reaction CoI(CO)$_{3}$(g) + e⁻ → Co(CO)$_{3}$⁻(g) + I(g) | r2SCAN-D4//ωB97X-D3(BJ) (remark: not checked against measurements; the double hybrid and the other functionals disagree; a ground state's spin is unsure) | thermochemical threshold energy at 0 K: 0.17 eV
gas-phase dissociative electron attachment e⁻ + SiMe3(OtBu) → SiMe2(OtBu)⁻ + CH3 | B2GP-PLYP-D3(BJ)//ωB97X-D3(BJ) (remark: not checked against measurements) | thermochemical threshold energy at 0 K: 2.98 eV
gas-phase dissociative ionization e⁻ + MoEtCl4 → MoCl4 + C2H5⁺ + 2 e⁻ | B2GP-PLYP-D3(BJ)//ωB97X-D3(BJ) (remark: not checked against measurements) | thermochemical threshold energy at 0 K: 9.16 eV
reaction W(C$_{2}$H$_{4}$)(CO)$_{4}$(g) + e⁻ → W(CO)$_{4}$⁺(g) + C$_{2}$H$_{4}$(g) + 2e⁻ | B2GP-PLYP-D3(BJ)//ωB97X-D3(BJ) (remark: not checked against measurements) | thermochemical threshold energy at 0 K: 10.10 eV
gas-phase dissociative electron attachment e⁻ + AsH2(OtBu) → AsH(OtBu) + H⁻ | B2GP-PLYP-D3(BJ)//ωB97X-D3(BJ) (remark: not checked against measurements) | thermochemical threshold energy at 0 K: 2.30 eV
the gas-phase dissociative ionization e⁻ + OsMe3 → OsMe2 + CH3⁺ + 2 e⁻ | PBE0-D3(BJ)//ωB97X-D3(BJ) (remark: not checked against measurements) | thermochemical threshold energy at 0 K: 12.68 eV
I⁻ + MnI$_{2}$⁺ ion-pair channel of gas-phase MnI$_{3}$ under electron impact | B2GP-PLYP-D3(BJ)//ωB97X-D3(BJ) (remark: not checked against measurements) | thermochemical threshold energy at 0 K: 7.36 eV
gas-phase ion-pair formation e⁻ + Fe(C4H6)(CO)2 → Fe(CO)2⁻ + 1,3-C4H6⁺ + e⁻, ligand: butadiene | PBE0-D3(BJ)//ωB97X-D3(BJ) (remark: not checked against measurements; a ground state's spin is unsure) | thermochemical threshold energy at 0 K: 9.70 eV
the gas-phase dissociative ionization e⁻ + ZnH(NH2) → Zn(NH2)⁺ + H + 2 e⁻ | ωB97M-V//ωB97X-D3(BJ) (remark: not checked against measurements) | thermochemical threshold energy at 0 K: 11.49 eV
gas-phase ion-pair formation e⁻ + Ti(NMe2)2 → Ti(NMe2)⁺ + NMe2⁻ + e⁻ | PBE0-D3(BJ)//ωB97X-D3(BJ) (remark: not checked against measurements) | thermochemical threshold energy at 0 K: 8.93 eV
reaction InBr$_{3}$(C$_{2}$H$_{4}$)(g) + e⁻ → InBr$_{2}$(C$_{2}$H$_{4}$)⁻(g) + Br(g) | B2GP-PLYP-D3(BJ)//ωB97X-D3(BJ) (remark: not checked against measurements) | thermochemical threshold energy at 0 K: 0.16 eV
gas-phase dissociative ionization e⁻ + GaMe2(Me-amd) → GaMe2⁺ + Me-amd + 2 e⁻, Me-amd: N,N'-dimethylacetamidinato | PBE0-D3(BJ)//ωB97X-D3(BJ) (remark: not checked against measurements) | thermochemical threshold energy at 0 K: 9.95 eV